DFT results

Compound  Space group  Theory  Result
TlZnCl3  P2_12_12_1  r2SCAN+rVV10  ρ 4.59 g/cm^3; decomposition energy ΔE_d (compound minus competing phases) 5 meV/atom; cohesion energy 2.95 eV/atom
Sr5Al9  R-3m  PBE  ρ 3.19 g/cm^3; decomposition energy ΔE_d (compound minus competing phases) -1 meV/atom; cohesion energy 3.04 eV/atom; DOS(E_F) 0.48 per eV per atom
Ru2VSi  P4/mmm  r2SCAN  ρ 9.07 g/cm^3; cohesion energy 6.05 eV/atom; DOS(E_F) 0.406 per eV per atom
LaNi2Si2  I4/mmm  r2SCAN  ρ 6.37 g/cm^3; decomposition energy ΔE_d (compound minus competing phases) -9 meV/atom; cohesion energy 5.29 eV/atom; DOS(E_F) 0.71 per eV per atom
LuYHg2  Fm-3m  r2SCAN  ρ 11.24 g/cm^3; decomposition energy ΔE_d (compound minus competing phases) 2 meV/atom; cohesion energy 2.89 eV/atom; DOS(E_F) 0.62 per eV per atom
RbLaMo2O8  I-4  r2SCAN  ρ 4.88 g/cm^3; decomposition energy ΔE_d (compound minus competing phases) 27 meV/atom; cohesion energy 5.81 eV/atom
Na4(O2)(OH)2  Cm  r2SCAN  ρ 2.35 g/cm^3; decomposition energy ΔE_d (compound minus competing phases) 56 meV/atom; cohesion energy 3.32 eV/atom
Na2BaSnTe4  I-42m  r2SCAN+rVV10  ρ 5.06 g/cm^3; decomposition energy ΔE_d (compound minus competing phases) -7 meV/atom; cohesion energy 3.31 eV/atom